First-principles data

crystal, symmetry, theory, result
Ba2CaPd2, "Immm, #71", r2SCAN, "electrons per atom (filled shells, Ba 5p) 6.0; band centre from the Fermi level (filled shells, Ba 5p) -14.13 eV; electrons per atom (filled shells, Pd 4d) 9.7; band centre from the Fermi level (filled shells, Pd 4d) -2.66 eV"
C6H3I3, "P212121, #19", r²SCAN+rVV10, "electrons per atom (filled shells, C 2p) 3.1; electrons per atom (filled shells, H 1s) 0.7; band centre from the valence band top (filled shells, H 1s) -5.87 eV; electrons per atom (filled shells, I 5p) 5.0; band centre from the valence band top (filled shells, I 5p) -1.62 eV"
Na4NpO4(OH)3·2H2O, "P-1, #2", r2SCAN, "electrons per atom (filled shells, Np 6d) 1.8; band centre from the valence band top (filled shells, Np 6d) -3.07 eV; electrons per atom (filled shells, Np 5f) 3.6; band centre from the valence band top (filled shells, Np 5f) -1.68 eV; electrons per atom (filled shells, O 2p) 4.8; band centre from the valence band top (filled shells, O 2p) -2.13 eV"
Rb2LiUS4, P2/m, r²SCAN+rVV10, "electrons per atom (filled shells, Rb 4p) 6.0; band centre from the valence band top (filled shells, Rb 4p) -10.71 eV; electrons per atom (filled shells, U 6d) 2.6; electrons per atom (filled shells, U 5f) 2.8; band centre from the valence band top (filled shells, U 5f) -0.80 eV; electrons per atom (filled shells, S 3p) 4.7"
HfFeRuSn, "F-43m, #216", r2SCAN, "electrons per atom (filled shells, Sn 5s) 1.2; band centre from the valence band top (filled shells, Sn 5s) -9.15 eV; electrons per atom (filled shells, Sn 5p) 2.8; band centre from the valence band top (filled shells, Sn 5p) -4.39 eV"
YNi2In3, Cmcm, r2SCAN, "electrons per atom (filled shells, Y 4d) 2.1; band centre from the Fermi level (filled shells, Y 4d) -2.29 eV; electrons per atom (filled shells, Ni 3d) 8.9; band centre from the Fermi level (filled shells, Ni 3d) -1.85 eV; electrons per atom (filled shells, In 5s) 1.1; band centre from the Fermi level (filled shells, In 5s) -5.99 eV"
La6Co2Ag, "Immm, #71", r2SCAN, "electrons per atom (filled shells, Ag 4d) 9.7; band centre from the Fermi level (filled shells, Ag 4d) -4.97 eV"
MgHfCo2, Fm-3m, r2SCAN, "electrons per atom (filled shells, Hf 5d) 3.5; band centre from the Fermi level (filled shells, Hf 5d) -2.08 eV; electrons per atom (filled shells, Co 3d) 7.9; band centre from the Fermi level (filled shells, Co 3d) -1.70 eV"
LiPuF4, I41/a, r²SCAN+U, "electrons per atom (filled shells, Pu 6d) 0.9; band centre from the valence band top (filled shells, Pu 6d) -6.18 eV; electrons per atom (filled shells, Pu 5f) 5.2; band centre from the valence band top (filled shells, Pu 5f) -0.59 eV; electrons per atom (filled shells, F 2p) 5.6; band centre from the valence band top (filled shells, F 2p) -5.43 eV"
Bi4Ru2O11, "P-1, #2", r2SCAN, "electrons per atom (filled shells, O 2p) 4.9; band centre from the valence band top (filled shells, O 2p) -3.45 eV"
KTP-type KGa(PO4)F, -, r2SCAN, "electrons per atom (filled shells, P 3p) 1.1; band centre from the valence band top (filled shells, P 3p) -4.71 eV; electrons per atom (filled shells, O 2p) 5.0; band centre from the valence band top (filled shells, O 2p) -2.40 eV; electrons per atom (filled shells, F 2p) 5.6; band centre from the valence band top (filled shells, F 2p) -3.76 eV"
BaCaMg, "P4/nmm, #129", r2SCAN, "electrons per atom (filled shells, Ba 5p) 6.0; band centre from the Fermi level (filled shells, Ba 5p) -14.64 eV"
ZrRuPtIn, "F-43m, #216", r2SCAN, "electrons per atom (filled shells, Zr 4d) 2.9; band centre from the Fermi level (filled shells, Zr 4d) -3.26 eV; electrons per atom (filled shells, Ru 4d) 7.5; band centre from the Fermi level (filled shells, Ru 4d) -2.30 eV; electrons per atom (filled shells, Pt 5d) 8.9; band centre from the Fermi level (filled shells, Pt 5d) -4.24 eV"
Y2Hf2O5Se2, "I4/mmm, #139", r2SCAN, "electrons per atom (filled shells, Se 4p) 4.7; band centre from the valence band top (filled shells, Se 4p) -1.81 eV"
AgMn(PO4)2, "P-1, #2", r²SCAN+U, "electrons per atom (filled shells, O 2p) 5.0; band centre from the valence band top (filled shells, O 2p) -3.05 eV"
CeBeSc2N4, "Cmcm, #63", r2SCAN, "electrons per atom (filled shells, Ce 5d) 1.6; band centre from the valence band top (filled shells, Ce 5d) -3.08 eV; electrons per atom (filled shells, Ce 4f) 0.9; band centre from the valence band top (filled shells, Ce 4f) -1.68 eV; electrons per atom (filled shells, Sc 3d) 1.4; band centre from the valence band top (filled shells, Sc 3d) -2.51 eV"
MnSn2, Fddd, r2SCAN, "electrons per atom (filled shells, Mn 3d) 5.8; band centre from the Fermi level (filled shells, Mn 3d) -2.67 eV; electrons per atom (filled shells, Sn 5s) 1.6; band centre from the Fermi level (filled shells, Sn 5s) -7.10 eV; electrons per atom (filled shells, Sn 5p) 2.6; band centre from the Fermi level (filled shells, Sn 5p) -3.42 eV"
Y8Se, P-62m, r2SCAN, "electrons per atom (filled shells, Y 4d) 2.0; band centre from the Fermi level (filled shells, Y 4d) -1.00 eV; electrons per atom (filled shells, Se 4p) 4.7; band centre from the Fermi level (filled shells, Se 4p) -4.76 eV"
TaIrB, "Pmma, #51", r2SCAN, "electrons per atom (filled shells, Ta 5d) 3.9; band centre from the Fermi level (filled shells, Ta 5d) -3.92 eV; electrons per atom (filled shells, Ir 5d) 7.8; band centre from the Fermi level (filled shells, Ir 5d) -4.34 eV; electrons per atom (filled shells, B 2p) 2.7; band centre from the Fermi level (filled shells, B 2p) -5.13 eV"
MgSbF5, "P21/c, #14", r2SCAN, "electrons per atom (filled shells, Sb 5s) 1.7; band centre from the valence band top (filled shells, Sb 5s) -5.05 eV; electrons per atom (filled shells, Sb 5p) 1.1; band centre from the valence band top (filled shells, Sb 5p) -4.38 eV; electrons per atom (filled shells, F 2p) 5.7; band centre from the valence band top (filled shells, F 2p) -3.65 eV"
Rb5CoO2Se, "P4/mmm, #123", r²SCAN+rVV10, "electrons per atom (filled shells, Se 4p) 5.3; band centre from the valence band top (filled shells, Se 4p) -2.23 eV"
LaScZn2In2, "P3m1, #156", r2SCAN, "electrons per atom (filled shells, Zn 3d) 9.9; band centre from the Fermi level (filled shells, Zn 3d) -7.45 eV; electrons per atom (filled shells, In 5s) 1.3; band centre from the Fermi level (filled shells, In 5s) -5.91 eV; electrons per atom (filled shells, In 5p) 2.9; band centre from the Fermi level (filled shells, In 5p) -2.11 eV"
YRe4B4, "P42/nmc, #137", r2SCAN, "electrons per atom (filled shells, Y 4d) 2.1; band centre from the Fermi level (filled shells, Y 4d) -2.93 eV; electrons per atom (filled shells, Re 5d) 5.9; band centre from the Fermi level (filled shells, Re 5d) -3.35 eV; electrons per atom (filled shells, B 2p) 2.5; band centre from the Fermi level (filled shells, B 2p) -4.71 eV"
CoGaSe3, "Pnma, #62", r2SCAN, "electrons per atom (filled shells, Co 3d) 7.7; band centre from the valence band top (filled shells, Co 3d) -1.40 eV; electrons per atom (filled shells, Ga 4s) 1.1; band centre from the valence band top (filled shells, Ga 4s) -7.22 eV; electrons per atom (filled shells, Ga 4p) 1.7; electrons per atom (filled shells, Se 4p) 4.4"